{"compound": "Mg₇In", "space_group": "C2/m", "system": "neutral In vacancy defect (VIn), simulation box of 32 atoms", "method": "r²SCAN", "near-Fermi-level density of states (DOS, window half-width ≈ 0.4 eV) [states/eV per atom]": 0.404}
{"compound": "Al₃Ga₃PAs₅", "space_group": "R3", "method": "HSE06", "E_f [eV/atom]": -0.55}
{"compound": "HfZr₂TiSi₈", "space_group": "Amm2", "system": "Ta-on-Zr substitution (TaZr), sublattice concentration 1/8", "method": "PBEsol", "substitutional energy [eV]": 1.19}
{"compound": "Sr2Ca2Pt2Pd", "space_group": "R3m", "method": "LDA", "remark": "doubtful: it includes the strain energy of another functional's geometry", "energy of mixing ΔE_mix (reference states: Ca₄Pt₂Pd and Sr₄Pt₂Pd, both in space group R3̄m) [meV per atom]": 23.32}
{"compound": "MgBi₂O₄", "space_group": "C2/m", "method": "r²SCAN+D4", "atomic volume [Å^3/atom]": 14.8}
{"compound": "IrIn(010) surface", "space_group": "C2/m", "system": "film thickness 8.9 Å", "method": "r²SCAN+SOC", "remark": "doubtful: it includes the strain energy of another functional's geometry", "surface energy [J/m2]": 1.30}
{"compound": "Ba2SrPt7B2", "space_group": "C2/m", "system": "neutral Ba vacancy, 36-atom cell", "method": "r²SCAN+rVV10", "near-Fermi-level density of states (DOS, window half-width ≈ 0.4 eV) [states/eV per atom]": 0.271}
{"compound": "La₂AgGa₁₀", "space_group": "C2/m", "system": "Zn-on-Ga substitution (ZnGa) (site 1 of 4), sublattice concentration 1/40", "method": "PBEsol", "near-Fermi-level density of states (DOS, window half-width ≈ 0.4 eV) [states/eV per atom]": 0.297}